Computed values

| Formula | Space group | Method | Remark | ΔE_mix vs. R-3m GaP and R-3m GaN [meV per atom] |
|---|---|---|---|---|
| Ga3PN2 | P-1 | RPBE | doubtful: it includes the strain energy of another functional's geometry | 3.074 |
| monoclinic Ga2PN | C2/m, monoclinic | DFT (LDA) | doubtful: it includes the strain energy of another functional's geometry | -24.97 |